{"compound": "Ti₂CN", "space_group": "Pmmn", "system": "+0.8% [010] uniaxial strain", "method": "SCAN", "electronic density of states near the Fermi level (within about 0.2 eV) [states/eV per atom]": 0.278}
{"compound": "NiZrHf₂Si₄", "space_group": "Pm", "method": "PBE", "mass per unit volume [g/cm^3]": 7.725, "mean distance to the closest neighbouring atom [Å]": 2.485, "cell length a [Å]": 5.118, "b lattice parameter [Å]": 3.750, "c-axis lattice parameter [Å]": 7.035, "angle between the a and c axes of the conventional cell [°]": 99.73}
{"compound": "As₃Se₂S", "space_group": "P3̄m1", "method": "PET-MAD-S 1.6 (machine-learned potential)", "mean atomic volume [Å^3/atom]": 20.5}
{"compound": "CdIn2Se4", "space_group": "C2", "method": "MACE-MPA-0 (machine-learned potential)", "energy relative to the ordered I4̄2m structure [meV/atom]": -3.087}
{"compound": "Sb3AlPAs3", "space_group": "Pm", "method": "PBEsol", "E_f [eV per atom]": 0.00}
{"compound": "Sr₂NaSiI", "space_group": "P4mm", "method": "PBEsol+D3(BJ)", "remark": "without LO-TO splitting", "top zone-centre optical mode [cm-1]": 319}
{"compound": "AlB₃N₄", "space_group": "P6̄m2", "method": "PBE+D3(BJ)", "cell length a [Å]": 2.707, "c-axis lattice parameter [Å]": 13.06, "mass per unit volume [g/cm^3]": 2.313, "mean distance to the closest neighbouring atom [Å]": 1.563}
{"compound": "wurtzite zinc selenide", "method": "r2SCAN", "calculated min. direct gap [eV]": 1.923, "measured": "band gap = 2.8 eV (wurtzite, 0 K, direct)"}